Computed values

At the HSE06 level, Al_Hf–F_O in o-HfO₂ (Pca2₁, orthorhombic) (charge +1, spin 1/2, on the O site with 3 Hf at a mean 2.10 Å, about C1 symmetry, nucleus: Hf with 7 O at 2.01 to 2.55 Å, 2.55 Å from the atom with the most spin) (remark: a lower, rearranged state exists; the electron may be partly the host's own; the isotropic part lacks core polarization) shows a smallest-magnitude principal value of the ¹⁷⁷Hf hyperfine tensor of -3.68 MHz, an intermediate-magnitude principal value of the ¹⁷⁷Hf hyperfine tensor of -6.13 MHz and a hafnium-177 hyperfine interaction tensor eigenvalue farthest from zero of -6.31 MHz.